triclinic CoPt (space group P1̄) | PBEsol | net magnetic moment 1.10 μB/atom; vs measured: CoPt (tetragonal, P4/mmm): saturation moment per atom 1.18 μB
tetragonal ErFe₂Si₂ (space group I4/mmm), (100) facet, 7.8 Å thick | PBEsol | net magnetic moment 0.97 μB/atom
Cs2SrMnBr6 (space group P-3m1), (10-10) surface, 20.0 Å film | r2SCAN | net magnetic moment 0.50 μB/atom
TiW2Mn (space group F-43m), (110) surface, 10.8 Å film | BLYP | net magnetic moment 0.18 μB/atom
monoclinic Mn₂CoBi₃S₆ (space group C2/m) | optB86b-vdW | net magnetic moment 0.33 μB/atom
trigonal Co₄Pd (space group P3̄m1), (101̄0) facet, 8.8 Å thick | PBEsol | net magnetic moment 1.45 μB/atom
tetragonal Hf₂CrIn (space group P4/mmm), (110) facet, 11.5 Å thick | r2SCAN | net magnetic moment 0.36 μB/atom
rhombohedral BaReF₆ (space group R3̄m), (112̄0) facet, 11.2 Å thick | r2SCAN+rVV10 | net magnetic moment 0.38 μB/atom
orthorhombic MgCo₂O₃ (space group Immm) | r2SCAN (remark: not the ground state) | net magnetic moment 1.00 μB/atom
FePd3Au (space group C2/c), (001) surface, 6.7 Å film | r2SCAN | net magnetic moment 0.85 μB/atom
tetragonal Pt₅Ni₄ (space group I4/mmm), (110) facet, 22.7 Å thick | r2SCAN | net magnetic moment 0.63 μB/atom
tetragonal Ni₄Cu₅ (space group I4/mmm) | HSE06 (remark: doubtful: the cells may be in different spin or electronic states, so their differences needn't come from the stated change) | net magnetic moment 0.29 μB/atom
thulium (Tm), film with its surfaces parallel to the (001) planes, with a thickness of about 8 Å | PBEsol (remark: doubtful) | net magnetic moment 0.30 μB/atom
monoclinic HfVO₄ (space group P2₁/c), (001) facet, 14.6 Å thick | HISS | net magnetic moment 0.17 μB/atom
trigonal Cu₉Co₂Sb (space group P3̄m1) | r2SCAN (remark: not the ground state) | net magnetic moment 0.33 μB/atom
L21 TiMn₂Ge | r2SCAN (remark: doubtful) | net magnetic moment 1.01 μB/atom
FeCoZn (space group I4mm) | TM | net magnetic moment 1.39 μB/atom
Cs₄RuO₄, film with its surfaces parallel to the (010) planes, film thickness ~13 Å, plane indexed on the ordered lattice, S replacing the outermost O atoms | HSE06 (remark: doubtful: the cells may differ in a second way, such as a distortion that only some of them made, so their differences needn't come from the stated change) | net magnetic moment 0.11 μB/atom
rhombohedral Dy₂AuAl₆Si₄ (space group R3̄m) | PBEsol+SOC (remark: not the ground state) | net magnetic moment 0.69 μB/atom
orthorhombic Ba₂MnN₄ (space group Fmmm) | HSE06 (remark: doubtful) | net magnetic moment 0.22 μB/atom
tetragonal Ti₃Mo₂Co (space group P4/mmm) | PBEsol | net magnetic moment 0.03 μB/atom
Co₂PtNi₂, film with its surfaces parallel to the (110) planes, film thickness ~7 Å, plane indexed on the ordered lattice, Al replacing the outermost Pt atoms | PBEsol | net magnetic moment 0.90 μB/atom
Zr2VC (space group P63/mmc), (11-20) surface, 4.8 Å film | r2SCAN (remark: doubtful) | net magnetic moment 0.06 μB/atom
monoclinic Mn₂Pd₃Ag₅Au (space group Cm) | WC | net magnetic moment 0.79 μB/atom
tetragonal Cs₂NiCl₅ (space group I4mm) | PBEsol+SOC | net magnetic moment 0.12 μB/atom
orthorhombic In₂VO₅ (space group Cmcm), (001) facet, 10.3 Å thick | MVS | net magnetic moment 0.12 μB/atom
orthorhombic EuFeO₃ (space group Pnma) | HSE06 (remark: not the ground state) | net magnetic moment 2.20 μB/atom; vs measured: saturation moment per atom 0.008 μB (orthoferrite, in a saturating field, weak ferromagnetic moment of canted antiferromagnet)
monoclinic Mn₃FeCo₁₀ (space group Pm) | HSE06 | net magnetic moment 2.21 μB/atom
rock-salt americium monophosphide | PBEsol+D4 | net magnetic moment 3.00 μB/atom
monoclinic HfTiAu₂ (space group C2/m) | LDA | net magnetic moment 0.25 μB/atom
tetragonal IrNi₃ (space group P4/mmm), (110) facet, 7.3 Å thick | HSE06 (remark: doubtful: the cells may be in different spin or electronic states, so their differences needn't come from the stated change) | net magnetic moment 0.96 μB/atom
RhCoP (space group P4/nmm), (100) surface, 3.5 Å film | r2SCAN+rVV10 | net magnetic moment 0.37 μB/atom